[transition-state theory on optB88-vdW//r2SCAN+rVV10] Cu2O(100) with 5.6 bridging OH/nm² (model of native copper oxide), reaction Mo(C6H6)2 → C12H11Mo* + H* (by C-H scission), at a gas pressure of 10 Pa, in a 1.43 nm² simulation cell (remark: r2SCAN+rVV10 missed its lab check on sticking probabilities; a by-product's leaving isn't counted; a lower path may exist; a structure isn't fully relaxed; the product can fall back, so it assumes a further step that takes 1 s): log10 of the net turnover frequency in s⁻¹ at 150 °C, neglecting competing reactions = -7.3, log10 of the net turnover frequency in s⁻¹ at 250 °C, neglecting competing reactions = -5.8, log10 of the net turnover frequency in s⁻¹ at 350 °C, neglecting competing reactions = -5.5, log10 of the net turnover frequency in s⁻¹ at 450 °C, neglecting competing reactions = -6.3
[TASK on r2SCAN geometries] aluminum-doped R3m InGaZnO4 with a dopant concentration of 1.4×10²¹ cm⁻³ (11.1% of the gallium sites), gallium and zinc occupying different crystal layers, neutral dopant superlattice, r2SCAN cell parameters of the undoped host, SOC excluded (remark: the same calculation in HSE06 missed its lab check): calculated ΔEg on doping (host-like band edges) = 0.062 eV
[DFT (r2SCAN)] an extra Zn atom in amorphous SiOₓ with x = 1.5, charge 0, mean over cells (remark: the glass is a bond-switching model): N↑ − N↓ in the initial state of migration = 0 Bohr magnetons, first-neighbor distance of Zn at the starting point of the migration path = 2.96 Å, strain energy of the glass in the initial state of migration = 0.04 eV
[scalar-relativistic r2SCAN] pair of neutral Te and Hg atoms in vacuum, positive sign corresponds to δ+ on Hg, lowest electronic state obtained: μ at 0.9 Å separation = -1.48 D, μ at 1 Å separation = -2.00 D, μ at 1.1 Å separation = -1.22 D, μ at 1.2 Å separation = -0.26 D, μ at 1.3 Å separation = 0.49 D, μ at 1.4 Å separation = 1.04 D
[ωB97M-V//r2SCAN+rVV10 with a CCSD(T) cluster correction] Si(111) whose top-layer Si atoms each carry one H, etch step (*Si)SiF3 → *SiF + SiF2(g) (SiF2 leaving), simulation cell with a 1.15 nm² cross-section parallel to the surface (remark: r2SCAN+rVV10 missed its lab check on barriers): kinetic barrier = 2.38 eV, reverse activation energy from the adsorbed products = 0.39 eV, Ea,overall (largest rise from any state to a later one, incl. desorption) = 2.38 eV
[rev-vdW-DF2] epitaxial Re strained to the in-plane lattice of Ir(110) (remark: the same calculation in r2SCAN+rVV10 missed its lab check on wetting): energy per atom to add ML 1, referenced to strain-free bulk metal (negative if wetting) = 0.07 eV, formation energy per atom of monolayer 2 relative to the unstrained bulk metal = 0.13 eV, formation energy per atom of monolayer 3 relative to the unstrained bulk metal = -0.14 eV, change in surface energy on adding the first monolayer, relative to the bulk metal = 0.11 J/m², monolayer binding energy per adatom, relative to atoms in vacuum, for the first ML (> 0 if bound) = 8.01 eV, overlayer-to-subsurface energy difference per atom, E_sub − E_surf, for the first ML capped by one substrate layer = -0.58 eV
[PBEsol on r2SCAN+rVV10 geometries] a free-standing (110) film of 4 cation layers cut from non-polar orthorhombic (Pbcn) ZrO2, indexed on a 5.0 × 5.6 × 5.2 Å cell, bare (remark: not checked against measurements): energy of the parent bulk crystal relative to the bulk monoclinic (P21/c) phase = 159.5 meV per cation
[DFT (r2SCAN)] polar orthorhombic (space group No. 29) Hf0.5Zr0.5O2 co-substituted with La (12.5% of cation sites) and Ti (6.25% of cation sites) plus compensating O-site vacancies (3.12% of O sites), zero stress, single Hf13Zr13La4Ti2O62 SQS cell, homogeneous polarization switching with polar and spacer layers interchanged (remark: the same calculation in r2SCAN+rVV10 missed its lab check; real films switch at far lower fields): Ec,int from the path's maximum slope, forward direction = 12.2 MV/cm, intrinsic coercive field for backward switching, from the steepest slope of the energy path = 1.8 MV/cm
[r2SCAN+rVV10] clean Mo(110), reaction SiMe3Cl → SiC3H9* + Cl* (SiMe3Cl = chlorotrimethylsilane), cell footprint 1.12 nm² (remark: not checked against measurements): reaction energy from the separated reactants to the adsorbed products, with the surface annealed = -2.64 eV
[r2SCAN+rVV10//rev-vdW-DF2] reaction Ru(Cp)* + O* → Ru(cyclo[CCHCHCHCH])* + OH* on Ru(10-15) (remark: this method puts whole depositions too far uphill): reaction energy for separately adsorbed reactants and products = 0.43 eV
[r2SCAN+rVV10] Mg-substituted polar orthorhombic HfO2 with Mg on 3.12% of cation sites and 1.56% of the O sites vacant to compensate it, film orientation (001), +3% biaxial strain, Hf31MgO63 simulation cell, one quasi-random structure: average Bader charge of Mg = 1.76 e, average Bader charge of Hf = 2.73 e, average Bader charge of O = -1.37 e
[RPBE//rev-vdW-DF2] the reaction SiSiSi* → Si2* + Si* on Rh(111) (remark: not checked against measurements; an adsorbate's atoms are at most weakly bonded to each other): reaction energy for separately adsorbed reactants and products = -0.06 eV
[rev-vdW-DF2//r2SCAN+rVV10] initially bare α-quartz SiO2(0001), closed by siloxane bridges, after adsorbing 7.0 HF per nm², removal of one surface atom as H2O(g), 1.44 nm² cell (remark: not checked against measurements; a rebuilt layer, which a real surface needn't reach; an upper bound): removal energy of the most easily removed site found, with surface species providing any ligands = 0.16 eV
[r2SCAN-D4//ωB97X-D3(BJ)] the gas-phase dissociative electron attachment e⁻ + GeHBr → GeH⁻ + Br (remark: not checked against measurements): thermochemical threshold at 0 K = 2.19 eV
[DFT (r2SCAN)] 4H-SiC (space group P6_3mc), C–N defect pair (C(Si)–N(C)), 4H polytype, charge +1, Cs symmetry, local vibrational mode: the highest of 3 (remark: may lie within the host's longitudinal optical band): harmonic vibrational wavenumber = 1003 1/cm, harmonic wavenumber ν̃ with the defect's carbon-12 atom replaced by carbon-13 = 983 1/cm
[r2SCAN+rVV10//rev-vdW-DF2] SiBr3_ads → SiBr2_ads + Br_ads on silicon-terminated tetragonal WSi2(112) (remark: the same calculation in rev-vdW-DF2 missed its lab check; the saddle has no imaginary mode on a rigid slab; the saddle is mainly another motion than the bond's breaking): Ea from the adsorbed reactant = 0.13 eV
[B2GP-PLYP-D3(BJ)//ωB97X-D3(BJ)] dissociative electron attachment to gas-phase Ta(GeH3)Cl4 yielding Cl⁻ and Ta(GeH3)Cl3 (remark: not checked against measurements): thermochemical threshold at 0 K = 0.46 eV
[LAK on r2SCAN geometries] a-InGaZnO4 obtained at a quenching rate of 270 K ps⁻¹, O atom (bonded to 3 Ga; 2.71 Å from the defect) at an O vacancy (charge +2; the missing O was bonded to 1 Ga and 2 Zn; nearest metals Zn at 2.2 Å, Zn at 2.4 Å, Ga at 2.5 Å, Ga at 2.7 Å and Ga at 2.7 Å) (remark: such values missed their lab check; a learned potential made the glass; includes a lasting rearrangement of the glass; the sign means little, as η is near 1): electric quadrupole coupling constant C_Q of the O-17 nucleus = -3.54 MHz
[DFT (r2SCAN)] a-In–Ga–Zn–O with cation ratio In:Ga:Zn = 3:2:1, O atom (bonded to 1 In and 2 Ga; 2.86 Å from the defect) at an O vacancy (charge 0; the missing O was bonded to 2 In and 1 Ga; nearest metals In at 1.8 Å, In at 2.3 Å, Ga at 2.6 Å, Ga at 3.0 Å and Ga at 3.3 Å) (remark: not checked against measurements; a learned potential made the glass; it may ionize in a larger cell; with the core hole its sign may differ): ΔEB(O 1s, initial state) with respect to the pristine-film O average = 0.55 eV, O 1s binding energy shift in the initial-state approximation, relative to the same atom without the defect = 0.34 eV
[transition-state theory on r2SCAN+rVV10 (no better than guessing on published processes)] bare Cu(111) versus AlN(0001), with NH2 on three in four of the top Al atoms and NH3 on the rest, initial uptake of HfCl4 after the inhibitor butylphosphonic acid (100 Pa; a layer with a one-molecule gap in each cell wherever it stays), precursor at 10 Pa (remark: this method missed its lab check on sticking probabilities; first steps on ideal surfaces, not a film's selectivity; this approach missed its lab check on selectivity; uptake on Cu(111) is rough): log10 of the relative uptake rate on Cu(111) versus AlN at 150 °C = -9.8, log10 of the relative uptake rate on Cu(111) versus AlN at 250 °C = -8.8, log10 of the relative uptake rate on Cu(111) versus AlN at 350 °C = -7.9
[hybrid DFT (HSE06)] Si vacancy with added 2 H near the interface of SiO2 on 4H-SiC(11-20), site 2.3 Å into 4H-SiC from slab interface 1 (remark: one site in one model; this method missed its lab check): thermodynamic transition level ε(-1/-2) relative to the 4H-SiC valence band maximum = 2.33 eV
[scalar-relativistic MP2] pair of neutral Y and Ag atoms in vacuum, lowest-energy state found, separate α and β spatial orbitals (remark: unlike r2SCAN's): number of spin-up minus spin-down electrons with the atoms 0.5 Å apart = 2, number of spin-up minus spin-down electrons with the atoms 1.8 Å apart = 0.00
[binary-encounter-Bethe (BEB) theory on Hartree-Fock orbitals with an ωB97M-V threshold] gaseous [Cu(iPr-amd)]2, name: (N,N'-diisopropylacetamidinato)copper dimer (remark: not checked against measurements; its ionization threshold is unsure; Hartree-Fock's electronic state may differ from DFT's): total ionisation cross section σ_ion for 8 eV electrons = 0.304 Å², total ionisation cross section σ_ion for 10 eV electrons = 1.02 Å², total ionisation cross section σ_ion for 12 eV electrons = 2.07 Å², total ionisation cross section σ_ion for 15 eV electrons = 5.56 Å², total ionisation cross section σ_ion for 20 eV electrons = 15.8 Å², total ionisation cross section σ_ion for 30 eV electrons = 32.1 Å²
[PBE0-D3(BJ)//ωB97X-D3(BJ)] the gas-phase dissociative electron attachment e⁻ + SiCl3(StBu) → SiCl3 + StBu⁻ (remark: not checked against measurements): thermochemical threshold at 0 K = 1.71 eV
[LAK ΔSCF on r2SCAN geometries] TiN(001)/HfO2(010)/TiN(001) heterostructure with HfO2 in the monoclinic phase, N atom (bonded to 5 Ti at 2.04 to 2.18 Å and 1 Hf at 2.68 Å; in the electrode's outer plane) in a stack (remark: atoms' shifts narrowly missed their lab check; one small model of the interface; the stack has a lower, rebuilt form): N 1s BE (vs. EF, calibrated to one measured line) = 396.84 eV, EB(N 1s) − mean EB(N 1s, electrode interior) = -0.13 eV
[r2SCAN+rVV10] a 5-atom Ir cluster on Ta(110), lowest flat-lying form: shortest Ir-Ir distance in the cluster = 2.79 Å, min. distance to a surface tantalum atom = 2.45 Å, overall charge state of the cluster from Bader charge analysis = -5.00 e, Hirshfeld net spin population N↑ − N↓ of the cluster = 0.0 Bohr magnetons, adhesion energy relative to the free cluster frozen in its supported geometry (positive = bound) = 32.76 eV
[transition-state theory on optB88-vdW//r2SCAN+rVV10] clean TiN(100) surface, reaction [C4H7O]* + Mo(cht)(CO)3 → [C4H7O]Mo(cht)(CO)2* + CO (Mo(cht)(CO)3 = tricarbonyl(cycloheptatriene)molybdenum) at a full inhibitor layer of butanal (bound by butanal → C4H7O* + ½ H2; 5.6 per nm²), at a gas pressure of 10 Pa, in a 1.78 nm² simulation cell (remark: not checked against measurements; a spectator ligand has slipped on or left its metal; its electronic state is in doubt; with estimated vibrations): log10 of the net turnover frequency in s⁻¹ at 150 °C, neglecting competing reactions = -30.4, log10 of the net turnover frequency in s⁻¹ at 250 °C, neglecting competing reactions = -25.2, log10 of the net turnover frequency in s⁻¹ at 350 °C, neglecting competing reactions = -21.7
[RPBE//rev-vdW-DF2] dissociation of adsorbed Al(N(CH3)2)(CH3) into adsorbed Al(N(CH3)2) and CH3 on Al-terminated Al3Ta(110) (remark: this method puts whole depositions too far uphill): reaction energy for separately adsorbed reactants and products = 0.78 eV
[r2SCAN+rVV10] one adsorbed Ir atom on a (0001)-oriented Co substrate compressed by 1.5% along both in-plane directions (remark: this method missed its lab check on metal adatoms): adatom adsorption energy, E_ads = E(slab+atom) − E(slab) − E(atom) = -5.776 eV
[B2GP-PLYP-D3(BJ)//ωB97X-D3(BJ)] H⁻ formation from gaseous NbH2 by electron-induced ion-pair dissociation, leaving NbH⁺ (remark: not checked against measurements): thermochemical threshold at 0 K = 9.12 eV
[PBEsol + Landauer transport] Σ17(410) symmetric grain boundary with a [001] tilt axis in FCC Au (remark: the same calculation in r2SCAN missed its lab check): RA product = 0.213 fΩ m², average reflection probability R = 15.8 %, Landauer conductance per unit area = 0.7430 ×10¹⁵ S/m²
[HSE06-D3//r2SCAN+rVV10] NO on F- and NH-terminated β-Si3N4(0001) (6.0 and 6.0 per nm², respectively), adsorbed as the whole molecule, 0.67 per square nanometre (remark: not checked against measurements): adsorption energy, negative when adsorption is favourable = -0.18 eV